Relaxed structures from a DFT study of an O vacancy near the interface of amorphous ZrO2 on amorphous Al2O3

They can include metastable forms and reference structures, such as a clean host or a free molecule. Learned potentials proposed many of the starting structures, and made any amorphous part.

A periodic cell (Al52O157Zr40, charge +2), relaxed in r2SCAN:
249
Lattice="11 0 0 0 11 0 0 0 23.5601" pbc="T T T"
O 0.68 4.498 0.126
Zr 10.995 6.541 0.131
Al 3.278 7.113 0.05
Zr 1.083 9.442 0.346
Zr 4.591 2.241 0.406
O 9.579 3.083 0.504
O 3.708 5.386 0.533
O 7.039 7.224 0.523
O 2.283 0.132 0.555
Zr 8.099 1.785 0.815
O 10.057 8.258 1.023
Zr 4.452 9.973 1.023
Zr 8.013 8.879 1.051
O 1.613 7.526 1.289
O 4.343 7.744 1.407
O 8.546 10.922 1.447
O 0.817 1.918 1.641
O 7.41 4.953 1.572
O 6.282 9.781 1.749
Zr 5.328 5.777 1.857
O 4.342 1.045 1.976
O 4.968 3.653 2.018
Zr 10.987 3.782 2.133
O 10.193 5.841 2.1
O 0.728 9.775 2.373
O 6.958 1.613 2.635
Zr 2.039 0.559 2.728
O 3.302 9.838 2.691
Zr 10.62 8.01 3.019
O 1.606 4.282 3.062
O 8.493 8.902 3.112
Zr 2.925 7.889 3.206
Zr 8.267 5.298 3.364
O 3.913 6.107 3.362
O 6.636 6.659 3.389
Zr 7.408 10.742 3.396
O 9.467 3.55 3.543
Zr 5.157 2.368 3.572
O 1.21 6.997 3.939
O 3.257 1.574 4.07
O 9.022 0.688 4.238
O 6.929 3.901 4.246
O 0.938 0.712 4.44
O 9.371 6.906 4.388
O 6.055 9.527 4.441
Zr 2.655 4.955 4.584
O 4.382 3.848 4.759
Zr 7.461 7.899 4.878
O 10.895 8.919 4.944
Zr 8.343 2.485 5.009
O 3.376 8.369 5.12
O 6.439 1.439 5.221
Zr 10.382 10.775 5.503
O 1.794 3.347 5.632
O 7.505 5.928 5.75
O 8.466 9.59 5.691
Zr 2.321 1.369 5.907
Zr 5.772 4.748 6.035
Zr 10.931 7.074 5.982
Zr 4.766 9.396 6.061
O 4.142 0.383 6.216
O 10.182 5.071 6.233
O 1.594 5.851 6.18
O 10.03 1.932 6.307
O 4.152 5.928 6.407
O 6.476 8.255 6.658
O 1.304 10.806 6.728
O 7.705 3.375 6.756
Zr 0.716 4.055 7.184
Zr 5.747 1.4 7.312
O 4.901 3.256 7.321
Zr 8.473 5.188 7.49
O 1.034 8.036 7.493
O 9.449 7.167 7.604
Zr 7.776 9.657 7.605
O 9.901 10.447 7.565
Zr 2.831 6.832 7.685
O 7.728 0.774 7.777
O 5.775 10.33 7.815
O 1.606 2.269 7.933
O 6.43 5.257 8.035
O 3.775 8.67 7.988
Zr 9.514 1.576 8.26
O 9.986 3.736 8.448
Zr 0.738 9.919 8.408
O 1.554 5.324 8.563
O 4.061 1.04 8.761
Zr 5.169 4.171 9.187
O 4.019 5.975 9.299
O 8.431 9.035 9.416
Zr 4.233 10.12 9.36
O 6.184 2.406 9.533
O 10.889 0.659 9.551
O 8.539 5.607 9.592
Zr 9.755 7.447 9.682
O 2.2 10.511 9.727
Zr 2.344 1.809 9.774
O 3.358 3.603 10.097
O 0.147 8.788 10.093
O 8.933 2.178 10.178
O 2.262 7.356 10.251
O 6.036 10.323 10.424
O 0.886 3.536 10.502
Zr 2.046 5.291 10.55
Zr 9.764 3.997 10.56
O 6.338 7.505 10.759
O 10.874 5.939 10.945
Zr 4.362 7.165 10.93
Al 7.496 6.115 10.997
Zr 6.001 1.217 11.074
O 5.971 4.955 11.06
O 3.784 9.077 11.22
O 3.998 1.195 11.364
Zr 7.492 9.194 11.439
Zr 10.129 0.864 11.499
O 8.696 7.458 11.454
Zr 1.626 8.997 11.568
O 1.441 1.388 11.681
O 8.06 0.329 11.891
O 8.283 4.676 11.941
O 3.437 5.964 12.183
O 10.305 2.784 12.258
Al 1.062 3.075 12.296
O 10.941 10.129 12.291
Al 6.687 4.067 12.42
O 6.621 2.342 12.655
Al 2.922 1.151 12.838
Al 0.008 6.178 12.779
O 1.143 4.78 12.911
O 1.27 7.458 12.908
O 6.712 9.204 13.153
O 2.157 10.441 13.316
O 2.358 2.781 13.513
Al 8.017 1.368 13.569
O 9.76 0.787 13.778
O 9.713 5.922 13.845
Al 2.84 6.585 13.795
O 4.287 0.628 13.911
O 6.749 4.819 13.983
Al 0.317 10.709 14.04
O 3.549 8.208 14.16
Al 8.548 4.707 14.26
O 8.629 2.911 14.378
Al 3.537 10.005 14.45
O 6.984 0.446 14.688
O 4.435 5.927 14.678
Al 1.645 4.042 14.787
Al 6.801 9.517 14.867
O 0.81 1.224 15.016
Al 10.211 2.188 15.012
Al 5.441 1.215 15.08
O 1.995 5.81 15.203
Al 5.529 4.725 15.264
Al 4.848 7.596 15.285
O 6.612 7.577 15.252
O 10.898 3.862 15.37
O 10.82 9.689 15.372
O 5.33 2.962 15.465
O 5.084 9.617 15.504
O 8.255 9.265 15.844
O 2.901 10.741 15.944
O 8.396 5.284 16.003
O 2.421 3.149 16.144
Al 2.112 1.316 16.215
Al 8.155 7.434 16.168
O 9.598 1.304 16.439
O 9.931 7.158 16.436
Al 10.259 5.275 16.516
Al 9.319 10.502 16.516
Al 0.034 8.514 16.675
O 5.162 0.931 16.873
O 4.228 7.433 16.945
Al 2.27 6.284 16.966
O 5.855 4.883 17.087
Al 4.296 10.333 17.115
Al 5.503 2.639 17.266
O 1.602 7.954 17.312
O 0.717 5.53 17.478
O 7.252 2.892 17.559
Al 7.676 4.711 17.552
O 8.004 0.053 17.814
Al 8.53 1.72 17.751
O 7.352 7.196 17.771
O 10.343 9.784 17.793
O 2.441 1.529 17.925
Al 2.512 3.377 17.941
O 3.175 5.172 18.044
Al 5.606 7.718 18.025
O 9.572 4.411 18.067
O 5.585 9.493 18.163
O 3.013 10.098 18.402
O 4.383 3.155 18.576
Al 4.867 5.032 18.64
Al 2.14 8.675 18.844
Al 6.99 10.223 18.945
O 1.128 3.559 19.087
Al 0.129 5.078 19.158
O 9.132 2.087 19.337
O 7.615 5.123 19.296
O 5.288 6.635 19.37
Al 10.669 10.399 19.417
Al 2.624 0.52 19.462
Al 8.009 6.949 19.5
O 9.739 6.844 19.671
O 0.812 0.659 19.752
Al 8.813 3.855 19.792
O 7.68 8.835 19.752
O 0.673 9.007 19.807
O 1.126 6.25 20.122
O 3.027 7.937 20.156
O 6.668 0.45 20.255
Al 0.936 2.35 20.37
O 5.306 4.451 20.423
O 2.697 2.028 20.458
Al 3.94 3.224 20.565
Al 0.02 7.565 20.576
O 9.406 10.795 20.562
Al 8.238 1.3 20.72
O 10.268 4.24 20.727
O 3.696 10.654 20.775
Al 2.67 6.316 20.988
O 7.83 3.059 21.083
Al 5.677 6.086 21.176
O 7.24 6.942 21.216
O 2.949 4.532 21.332
Al 5.238 0.294 21.433
Al 7.203 8.677 21.44
Al 3.918 8.895 21.379
O 5.03 2.232 21.583
O 5.623 9.37 21.688
Al 6.345 3.46 21.843
O 4.285 6.956 21.939
O 0.389 2.397 22.087
O 0.056 8.077 22.288
Al 9.481 10.62 22.311
O 8.406 0.994 22.497
Al 10.297 3.839 22.534
O 6.307 5.061 22.601
O 1.912 6.347 22.647
O 8.365 9.283 22.609
O 9.362 5.49 22.928
O 3.07 8.912 23.042
Al 2.445 4.534 23.095
O 0.011 10.946 23.074
O 5.068 0.351 23.214
O 2.71 2.761 23.42
Al 1.222 1.514 23.463
O 6.54 2.697 23.513
Al 7.693 5.694 23.495

A periodic cell (Al52O157Zr40, charge +2), relaxed in r2SCAN:
249
Lattice="11 0 0 0 11 0 0 0 23.5601" pbc="T T T"
O 0.688 4.494 0.123
Zr 0.002 6.542 0.145
Al 3.28 7.116 0.086
Zr 1.101 9.455 0.332
Zr 4.607 2.221 0.416
O 2.306 0.136 0.539
O 9.59 3.082 0.525
O 3.721 5.388 0.545
O 7.027 7.232 0.474
Zr 8.122 1.755 0.822
O 10.045 8.262 0.991
Zr 7.994 8.894 1.049
Zr 4.472 9.964 1.053
O 1.611 7.546 1.31
O 4.359 7.749 1.421
O 8.594 10.894 1.385
O 0.836 1.919 1.636
O 7.435 4.963 1.556
Zr 5.366 5.752 1.836
O 6.297 9.795 1.776
O 4.34 1.016 1.972
O 4.993 3.619 2
Zr 0.013 3.779 2.134
O 10.207 5.835 2.074
O 0.704 9.835 2.326
O 6.972 1.563 2.583
Zr 2.061 0.564 2.728
O 3.286 9.817 2.705
O 1.666 4.299 2.985
Zr 10.619 8.088 2.968
O 8.511 8.899 3.082
Zr 2.981 7.876 3.242
Zr 8.319 5.318 3.349
O 3.962 6.093 3.345
O 6.665 6.686 3.33
Zr 7.452 10.736 3.481
Zr 5.215 2.295 3.558
O 9.536 3.606 3.586
O 1.203 7.062 3.926
O 9.126 0.751 4.1
O 3.327 1.509 4.092
O 6.97 3.881 4.176
O 9.431 6.934 4.346
O 0.977 0.733 4.421
O 6.017 9.527 4.415
Zr 2.758 4.855 4.527
O 4.452 3.781 4.713
Zr 7.475 7.898 4.815
O 10.897 8.982 4.884
Zr 8.381 2.471 4.978
O 6.531 1.39 5.134
O 3.402 8.331 5.17
O 8.404 9.75 5.529
Zr 10.4 10.834 5.461
O 1.791 3.321 5.571
O 7.586 5.935 5.622
Zr 0.121 7.113 5.816
Zr 2.366 1.367 5.924
Zr 5.889 4.682 5.946
O 1.746 5.828 6.057
Zr 4.79 9.423 6.099
O 4.176 0.401 6.337
O 10.043 1.876 6.261
O 4.299 5.899 6.28
O 10.315 5.285 6.378
O 6.493 8.254 6.579
O 7.832 3.475 6.679
O 1.318 10.816 6.705
O 4.979 3.263 7.22
Zr 0.857 4.085 7.201
Zr 8.544 5.278 7.424
O 1.084 7.979 7.397
Zr 5.788 1.36 7.464
Zr 3.005 6.805 7.522
Zr 7.84 9.595 7.502
O 9.951 10.4 7.544
O 7.792 0.747 7.643
O 9.107 7.573 7.611
O 1.752 2.276 7.88
O 6.535 5.336 7.946
O 3.75 8.69 7.933
O 5.846 10.247 7.922
Zr 9.576 1.51 8.223
Zr 0.818 9.803 8.339
O 10.169 3.586 8.382
O 1.69 5.369 8.484
O 4.169 0.927 9.019
Zr 5.247 4.283 9.053
O 6.291 2.421 9.198
O 4.052 5.998 9.184
O 8.936 5.612 9.405
O 0.065 0.72 9.507
O 8.267 9.324 9.511
Zr 4.353 9.878 9.524
Zr 9.424 7.615 9.653
O 2.24 10.354 9.73
Zr 2.32 1.68 9.765
O 3.454 3.432 9.83
O 10.958 8.819 9.985
O 9.03 2.153 10.149
Zr 9.86 4.008 10.418
Zr 2.516 5.424 10.417
O 1.925 7.3 10.42
O 5.67 8.344 10.411
O 1.005 3.91 10.645
O 5.893 10.871 10.676
Zr 5.446 1.814 10.909
O 5.594 4.069 11.122
Zr 7.297 9.589 11.293
O 10.362 6.196 11.384
O 8.178 7.655 11.44
Zr 10.215 0.918 11.471
O 3.636 1.357 11.496
Zr 1.466 8.935 11.531
O 3.551 9.233 11.532
O 1.272 1.474 11.744
O 8.213 4.594 11.748
O 8.284 0.188 12.004
Al 8.723 6.198 12.12
Zr 4.784 7.84 12.078
O 10.283 2.922 12.232
O 3.566 6.184 12.217
Al 1.032 3.235 12.326
O 10.9 10.094 12.297
Al 6.74 3.938 12.389
O 6.67 2.193 12.61
Al 2.715 1.177 12.98
Al 0.092 6.235 13.007
O 6.275 9.005 13.05
O 1.138 4.868 13.186
O 1.259 7.518 13.164
Al 8.012 1.275 13.497
O 2.041 10.479 13.451
O 2.238 2.822 13.606
O 9.437 5.964 13.734
O 9.821 0.839 13.788
Al 2.779 6.533 13.835
O 6.805 4.781 13.948
O 4.181 0.646 13.966
O 3.64 8.192 14.1
Al 0.271 10.692 14.06
O 8.562 2.809 14.444
Al 8.543 4.552 14.469
Al 3.469 10.03 14.493
O 6.934 0.327 14.589
O 4.446 5.923 14.691
Al 6.711 9.456 14.78
Al 1.579 4.062 14.884
Al 5.442 1.204 15.024
O 0.78 1.218 15.128
Al 10.186 2.143 15.056
Al 5.548 4.708 15.239
O 6.591 7.525 15.213
O 2.019 5.818 15.333
O 5.342 2.952 15.436
O 10.746 3.94 15.388
Al 4.824 7.571 15.374
O 10.75 9.671 15.393
O 5.041 9.565 15.538
O 8.191 9.243 15.768
O 2.864 10.705 16.017
O 8.364 5.269 16.081
O 2.331 3.152 16.228
Al 8.11 7.446 16.19
Al 2.09 1.295 16.29
O 9.906 7.133 16.404
O 9.548 1.26 16.462
Al 9.263 10.459 16.511
Al 10.219 5.268 16.67
Al 0.01 8.503 16.697
O 5.16 0.915 16.826
O 4.203 7.407 17.009
O 5.831 4.864 17.084
Al 2.25 6.277 17.07
Al 4.287 10.335 17.145
Al 5.476 2.617 17.246
O 1.578 7.955 17.343
O 7.223 2.86 17.565
Al 7.622 4.664 17.597
O 0.684 5.54 17.574
O 7.952 0.004 17.806
Al 8.484 1.67 17.773
O 7.318 7.209 17.781
O 10.278 9.743 17.808
O 2.478 1.511 17.979
Al 2.513 3.356 18.012
O 9.541 4.374 18.118
O 3.152 5.16 18.132
Al 5.577 7.721 18.097
O 5.558 9.489 18.2
O 3.014 10.085 18.442
O 4.388 3.14 18.572
Al 4.86 5.003 18.673
Al 2.127 8.675 18.876
Al 6.973 10.197 18.982
O 1.106 3.534 19.125
O 9.113 2.056 19.339
Al 0.12 5.057 19.254
O 7.588 5.108 19.313
O 5.284 6.608 19.403
Al 10.649 10.384 19.423
Al 2.63 0.498 19.509
Al 7.996 6.932 19.519
O 9.732 6.819 19.669
O 0.808 0.635 19.758
Al 8.796 3.828 19.811
O 7.663 8.802 19.769
O 0.651 8.992 19.808
O 1.113 6.239 20.18
O 3.021 7.925 20.171
O 6.658 0.438 20.264
Al 0.927 2.317 20.398
O 5.292 4.426 20.443
O 2.69 2.018 20.486
Al 3.927 3.213 20.623
Al 0.001 7.558 20.594
O 9.389 10.771 20.562
Al 8.23 1.277 20.732
O 10.242 4.225 20.748
O 3.69 10.642 20.808
Al 2.669 6.313 21.024
O 7.806 3.036 21.073
Al 5.67 6.059 21.206
O 7.243 6.908 21.229
O 2.94 4.53 21.357
Al 3.919 8.876 21.402
Al 5.242 0.271 21.455
Al 7.2 8.641 21.467
O 5.026 2.211 21.604
O 5.625 9.35 21.673
Al 6.346 3.433 21.871
O 4.287 6.946 21.951
O 0.39 2.395 22.1
O 0.061 8.077 22.288
Al 9.485 10.607 22.324
O 8.425 0.992 22.488
Al 10.302 3.836 22.563
O 6.306 5.038 22.616
O 8.367 9.272 22.598
O 1.923 6.352 22.679
O 9.374 5.489 22.918
O 0.036 10.946 23.037
Al 2.454 4.532 23.126
O 3.083 8.903 23.053
O 5.101 0.322 23.227
O 2.729 2.759 23.423
Al 1.24 1.512 23.466
O 6.558 2.668 23.513
Al 7.705 5.701 23.482

A periodic cell (Al52O157Zr40, charge +2), relaxed in r2SCAN:
249
Lattice="11 0 0 0 11 0 0 0 23.5601" pbc="T T T"
O 0.685 4.493 0.13
Zr 10.997 6.543 0.144
Al 3.28 7.115 0.084
Zr 1.097 9.455 0.344
Zr 4.604 2.224 0.418
O 2.304 0.137 0.545
O 9.587 3.078 0.525
O 3.719 5.39 0.547
O 7.023 7.226 0.474
Zr 8.118 1.756 0.819
O 10.056 8.265 1.002
Zr 8.001 8.881 1.049
Zr 4.475 9.962 1.049
O 1.602 7.544 1.325
O 4.359 7.753 1.416
O 8.586 10.894 1.397
O 0.837 1.922 1.64
O 7.434 4.969 1.559
Zr 5.368 5.761 1.84
O 6.302 9.789 1.764
O 4.343 1.025 1.979
O 4.998 3.628 1.996
Zr 0.019 3.781 2.143
O 10.213 5.841 2.084
O 0.719 9.832 2.342
O 6.978 1.575 2.597
Zr 2.07 0.572 2.731
O 3.3 9.829 2.707
O 1.654 4.291 3.031
Zr 10.645 8.064 2.982
O 8.521 8.898 3.082
Zr 2.983 7.89 3.246
O 3.959 6.107 3.341
O 6.666 6.694 3.34
Zr 8.323 5.328 3.352
Zr 7.473 10.739 3.454
Zr 5.213 2.322 3.562
O 9.532 3.61 3.583
O 1.231 7.045 3.963
O 9.13 0.755 4.101
O 3.323 1.536 4.097
O 6.971 3.893 4.178
O 0.981 0.761 4.424
O 9.444 6.943 4.354
O 6.042 9.549 4.406
Zr 2.746 4.908 4.556
O 4.444 3.819 4.701
Zr 7.495 7.913 4.821
O 10.918 8.983 4.886
Zr 8.391 2.478 4.978
O 6.524 1.424 5.17
O 3.428 8.365 5.164
O 8.429 9.75 5.537
Zr 10.41 10.838 5.459
O 1.819 3.38 5.647
O 7.615 5.941 5.612
Zr 2.358 1.408 5.925
Zr 5.891 4.728 5.925
Zr 0.104 7.145 5.882
O 1.761 5.866 6.133
Zr 4.81 9.475 6.078
O 4.306 5.946 6.247
O 4.169 0.45 6.345
O 10.041 1.866 6.256
O 10.355 5.25 6.364
O 6.516 8.283 6.587
O 7.854 3.474 6.685
O 1.326 10.854 6.714
O 5.002 3.306 7.201
Zr 0.903 4.165 7.284
Zr 5.821 1.409 7.417
Zr 8.58 5.274 7.412
O 1.139 8.059 7.377
Zr 3.042 6.885 7.518
Zr 7.85 9.63 7.511
O 9.96 10.398 7.54
O 7.815 0.759 7.641
O 9.255 7.526 7.561
O 1.715 2.307 7.929
O 6.566 5.382 7.915
O 3.775 8.76 7.888
O 5.853 10.304 7.895
Zr 9.591 1.525 8.22
O 10.195 3.607 8.39
Zr 0.826 9.857 8.354
O 1.583 5.595 8.605
O 4.191 1.016 9.049
Zr 5.316 4.308 9.031
O 4.089 6.003 9.11
O 6.338 2.449 9.162
O 8.941 5.619 9.403
O 0 0.657 9.527
O 8.316 9.268 9.49
Zr 4.351 9.943 9.491
Zr 9.508 7.599 9.636
O 3.437 3.584 9.728
O 2.258 10.455 9.713
Zr 2.353 1.76 9.791
O 0.17 8.646 9.996
O 9.026 2.174 10.142
Zr 9.88 4.012 10.425
Zr 2.604 5.397 10.395
O 5.596 8.367 10.354
O 2.635 7.579 10.605
O 5.936 10.871 10.607
O 1.066 3.881 10.651
Zr 5.539 1.792 10.881
O 5.628 4.065 11.081
Zr 7.247 9.506 11.305
O 10.403 6.145 11.368
O 8.244 7.646 11.407
Zr 10.182 0.908 11.475
O 3.684 1.629 11.52
Zr 1.56 9.082 11.589
O 1.295 1.443 11.724
O 8.226 4.586 11.748
O 3.622 9.605 11.659
Zr 4.474 7.847 11.879
O 8.262 0.138 11.989
Al 8.744 6.188 12.102
O 10.299 2.908 12.217
Al 1.042 3.218 12.336
O 3.552 5.975 12.254
O 10.886 10.099 12.286
Al 6.738 3.948 12.381
O 6.7 2.199 12.591
Al 2.745 1.195 12.956
Al 0.102 6.231 13.006
O 6.229 8.946 12.991
O 1.285 7.501 13.082
O 1.108 4.84 13.218
Al 7.998 1.249 13.488
O 2.008 10.483 13.454
O 2.197 2.787 13.641
O 9.439 5.963 13.724
O 9.802 0.836 13.776
Al 2.78 6.439 13.835
O 4.179 0.628 13.934
O 6.795 4.766 13.948
O 3.619 8.136 14.031
Al 0.243 10.695 14.072
O 8.55 2.8 14.435
Al 3.474 10.003 14.446
Al 8.537 4.544 14.464
O 6.912 0.296 14.559
O 4.402 5.866 14.73
Al 6.683 9.404 14.715
Al 1.538 4.041 14.902
Al 5.43 1.172 15.015
Al 10.156 2.131 15.066
O 0.738 1.196 15.159
Al 5.539 4.678 15.239
O 6.573 7.489 15.197
O 1.97 5.807 15.337
Al 4.807 7.535 15.325
O 5.335 2.921 15.434
O 10.716 3.922 15.405
O 10.721 9.647 15.38
O 5.014 9.529 15.489
O 8.157 9.223 15.739
O 2.86 10.688 15.981
O 8.351 5.255 16.078
O 2.311 3.136 16.233
Al 8.087 7.429 16.177
Al 2.077 1.274 16.283
O 9.885 7.121 16.405
O 9.499 1.235 16.45
Al 9.219 10.434 16.502
Al 10.2 5.259 16.677
Al 10.989 8.491 16.692
O 5.146 0.881 16.814
O 4.179 7.4 16.975
O 5.821 4.848 17.081
Al 2.235 6.267 17.067
Al 4.265 10.299 17.118
Al 5.459 2.583 17.243
O 1.557 7.943 17.34
O 7.202 2.84 17.571
Al 7.605 4.646 17.595
O 0.667 5.531 17.582
Al 8.457 1.645 17.774
O 7.303 7.199 17.773
O 10.253 9.735 17.798
O 7.922 10.981 17.803
O 2.469 1.492 17.972
Al 2.499 3.34 18.012
O 9.524 4.359 18.121
O 3.138 5.146 18.128
Al 5.555 7.697 18.066
O 5.536 9.464 18.179
O 2.995 10.069 18.425
O 4.374 3.122 18.566
Al 4.847 4.986 18.664
Al 2.108 8.663 18.87
Al 6.94 10.177 18.976
O 1.095 3.52 19.128
O 9.098 2.037 19.334
Al 0.107 5.042 19.259
O 7.571 5.098 19.311
O 5.266 6.596 19.387
Al 10.633 10.374 19.412
Al 2.621 0.482 19.499
Al 7.977 6.925 19.511
O 9.713 6.811 19.671
O 0.797 0.62 19.755
Al 8.781 3.814 19.807
O 7.645 8.794 19.767
O 0.631 8.98 19.8
O 1.094 6.226 20.19
O 3.002 7.917 20.17
O 6.641 0.423 20.261
Al 0.919 2.3 20.398
O 5.276 4.417 20.439
O 2.681 2.003 20.482
Al 3.912 3.205 20.624
Al 10.982 7.55 20.593
O 9.38 10.759 20.561
Al 8.216 1.261 20.729
O 10.224 4.212 20.75
O 3.683 10.629 20.797
Al 2.655 6.306 21.024
O 7.788 3.019 21.064
Al 5.659 6.052 21.195
O 7.228 6.902 21.225
O 2.927 4.523 21.36
Al 3.909 8.866 21.398
Al 5.228 0.265 21.454
Al 7.19 8.635 21.468
O 5.013 2.205 21.605
O 5.613 9.344 21.682
Al 6.335 3.426 21.864
O 4.278 6.941 21.945
O 0.388 2.39 22.102
O 0.049 8.072 22.287
Al 9.483 10.598 22.32
O 8.42 0.982 22.488
Al 10.3 3.831 22.565
O 6.3 5.031 22.609
O 8.363 9.264 22.599
O 1.918 6.352 22.685
O 9.37 5.487 22.923
O 0.029 10.941 23.045
Al 2.45 4.532 23.13
O 3.073 8.9 23.053
O 5.091 0.324 23.226
O 2.725 2.76 23.428
Al 1.237 1.512 23.471
O 6.555 2.666 23.51
Al 7.698 5.694 23.478

A periodic cell (Al52O157Zr40, charge +1, net moment 1 μB), relaxed in r2SCAN:
249
Lattice="11 0 0 0 11 0 0 0 23.5601" pbc="T T T"
O 0.697 4.511 0.133
Al 3.266 7.131 0.095
Zr 0.004 6.56 0.151
Zr 4.618 2.25 0.426
Zr 1.103 9.465 0.376
O 9.608 3.092 0.516
O 3.712 5.401 0.547
O 7.076 7.272 0.461
O 2.302 0.142 0.568
Zr 8.13 1.775 0.821
O 10.085 8.285 1.034
Zr 8.026 8.925 1.076
Zr 4.477 9.977 1.052
O 1.652 7.545 1.273
O 4.367 7.752 1.429
O 8.617 10.92 1.372
O 7.413 4.989 1.575
O 0.853 1.939 1.66
O 6.303 9.824 1.783
Zr 5.332 5.766 1.877
O 4.318 1.055 1.983
O 4.982 3.647 2.01
O 10.21 5.859 2.101
Zr 0.001 3.801 2.152
O 0.741 9.812 2.381
O 6.946 1.585 2.541
O 3.31 9.837 2.702
Zr 2.075 0.571 2.761
Zr 10.623 8.049 3.04
O 1.627 4.314 3.056
O 8.493 8.928 3.121
O 6.639 6.699 3.349
Zr 2.968 7.9 3.262
Zr 8.269 5.319 3.39
O 3.938 6.105 3.392
Zr 7.403 10.775 3.503
Zr 5.202 2.329 3.583
O 9.483 3.589 3.56
O 1.225 7.07 3.928
O 9.107 0.732 4.139
O 3.359 1.46 4.156
O 6.921 3.879 4.204
O 9.374 6.93 4.378
O 0.981 0.729 4.457
O 6.017 9.52 4.464
Zr 2.682 4.934 4.609
O 4.393 3.816 4.737
Zr 7.442 7.92 4.854
O 6.548 1.33 5.037
Zr 8.353 2.472 4.994
O 10.859 8.947 4.955
O 3.433 8.382 5.165
Zr 10.4 10.823 5.496
O 1.786 3.32 5.598
O 8.41 9.721 5.615
O 7.501 5.935 5.662
Zr 2.363 1.363 5.973
Zr 5.814 4.695 6.001
Zr 10.903 7.108 6.009
O 1.581 5.862 6.13
Zr 4.785 9.416 6.172
O 10.027 1.919 6.275
O 10.188 5.142 6.274
O 4.135 5.843 6.442
O 4.186 0.409 6.452
O 7.717 3.428 6.701
O 6.504 8.275 6.656
O 1.298 10.828 6.758
Zr 0.739 4.045 7.172
O 4.926 3.208 7.28
O 1.063 8.048 7.422
Zr 8.492 5.212 7.492
Zr 5.709 1.366 7.645
O 9.334 7.32 7.618
Zr 7.823 9.652 7.576
O 9.915 10.439 7.572
O 7.731 0.788 7.741
Zr 2.822 6.84 7.661
O 1.735 2.281 7.924
O 6.427 5.317 7.95
O 3.749 8.664 7.952
O 5.846 10.25 8.047
Zr 9.551 1.571 8.251
O 10.055 3.664 8.396
Zr 0.756 9.85 8.438
O 1.615 5.285 8.492
Zr 5.116 4.309 9.097
O 4.202 0.92 9.17
O 6.191 2.535 9.449
O 4.024 6.107 9.419
O 0.051 0.739 9.5
O 8.654 5.52 9.514
O 8.386 9.234 9.5
Zr 4.315 9.779 9.601
Zr 2.297 1.796 9.843
Zr 9.468 7.401 9.848
O 2.235 10.351 9.832
O 3.307 3.628 9.877
O 10.94 8.81 10.033
O 8.97 2.155 10.117
O 1.92 7.342 10.085
O 5.884 8.311 10.194
Zr 2.069 5.407 10.488
O 0.85 3.681 10.622
Zr 9.686 4.026 10.571
O 5.674 10.645 11.011
Zr 5.54 1.571 11.066
O 5.737 4.89 11.053
O 10.682 6.063 11.063
Zr 4.823 6.935 11.162
Zr 7.356 9.51 11.225
O 3.66 8.739 11.348
Zr 10.19 0.814 11.44
O 8.363 7.654 11.548
Zr 1.545 8.854 11.471
O 3.667 1.674 11.561
O 1.283 1.42 11.757
O 8.148 0.348 11.86
O 8.449 4.514 12.153
O 3.242 5.998 12.176
O 10.192 2.685 12.267
Al 6.748 4.222 12.291
O 10.925 10.073 12.29
Al 0.889 3.16 12.356
O 6.611 2.454 12.557
Al 10.812 6.28 12.838
Al 2.7 1.239 12.978
O 1.15 7.46 13.016
O 0.707 4.787 13.166
Al 7.656 7.277 13.206
O 7.197 9.054 13.223
Al 8.044 1.45 13.404
O 2.101 10.481 13.366
O 2.19 2.904 13.565
O 9.216 6.361 13.74
O 9.739 0.739 13.828
Al 2.76 6.653 13.797
O 4.213 0.687 13.893
O 6.744 4.838 13.949
Al 0.28 10.664 14.019
Al 8.534 4.633 14.172
O 3.531 8.237 14.196
O 8.6 2.869 14.426
Al 3.512 10.024 14.406
O 6.955 0.548 14.542
O 4.436 5.976 14.626
Al 1.512 4.088 14.823
Al 6.914 9.769 14.797
O 0.813 1.194 15.033
Al 5.411 1.301 14.993
Al 10.175 2.131 15.023
O 6.806 7.333 14.958
Al 5.513 4.763 15.219
O 1.98 5.822 15.231
Al 4.937 7.628 15.2
O 5.279 3.012 15.439
O 10.777 3.878 15.424
O 5.223 9.583 15.374
O 10.8 9.663 15.398
O 8.214 9.26 15.868
O 2.96 10.727 15.948
O 8.428 5.239 15.983
Al 8.205 7.399 16.147
Al 2.111 1.301 16.23
O 2.322 3.161 16.172
O 9.969 7.123 16.42
O 9.635 1.272 16.483
Al 9.352 10.473 16.538
Al 10.218 5.207 16.607
Al 0.063 8.489 16.693
O 5.194 0.935 16.786
O 4.409 7.516 16.876
Al 2.199 6.236 16.977
O 5.865 4.886 17.053
Al 4.341 10.33 17.095
Al 5.498 2.645 17.228
O 1.639 7.928 17.322
O 7.248 2.863 17.533
Al 7.663 4.667 17.516
O 0.685 5.502 17.53
O 7.369 7.231 17.715
O 8.026 0.038 17.82
Al 8.541 1.708 17.761
O 10.357 9.741 17.818
O 2.489 1.513 17.928
Al 2.526 3.367 17.953
O 3.189 5.2 18.026
O 9.557 4.359 18.094
Al 5.659 7.774 18.051
O 5.621 9.549 18.159
O 3.047 10.082 18.392
O 4.392 3.172 18.541
Al 4.887 5.058 18.62
Al 2.172 8.665 18.856
Al 7.023 10.234 18.975
O 1.151 3.548 19.117
Al 0.14 5.059 19.225
O 7.607 5.13 19.247
O 9.141 2.082 19.341
O 5.323 6.66 19.356
Al 10.696 10.384 19.437
Al 2.668 0.502 19.465
Al 8.018 6.942 19.48
O 9.755 6.833 19.648
O 7.678 8.815 19.749
O 0.85 0.642 19.75
Al 8.805 3.859 19.788
O 0.702 8.99 19.81
O 1.144 6.247 20.141
O 3.057 7.93 20.161
O 6.688 0.457 20.264
O 2.737 2.02 20.448
Al 0.978 2.324 20.39
O 5.301 4.471 20.4
Al 3.957 3.237 20.58
Al 0.026 7.557 20.585
O 9.425 10.785 20.562
Al 8.256 1.306 20.724
O 10.254 4.254 20.735
O 3.725 10.645 20.774
Al 2.69 6.321 21.015
O 7.816 3.067 21.053
Al 5.691 6.087 21.179
O 7.268 6.921 21.195
O 2.958 4.533 21.344
Al 5.26 0.291 21.448
Al 3.947 8.882 21.399
Al 7.231 8.651 21.463
O 5.05 2.24 21.578
O 5.653 9.365 21.677
Al 6.363 3.456 21.865
O 4.305 6.956 21.943
O 0.42 2.413 22.09
O 0.047 8.071 22.284
Al 9.498 10.629 22.329
O 8.444 1.022 22.477
Al 10.317 3.853 22.555
O 6.323 5.064 22.594
O 8.387 9.293 22.603
O 1.926 6.357 22.655
O 9.377 5.495 22.934
O 3.099 8.922 23.049
Al 2.459 4.543 23.113
O 0.047 10.958 23.053
O 5.088 0.349 23.222
O 2.738 2.769 23.422
Al 1.246 1.526 23.485
O 6.566 2.695 23.504
Al 7.706 5.716 23.5
